DFT results

Bi7Ta3O18 (#12) / r2SCAN / magnetic moment 0.00 μ_B/atom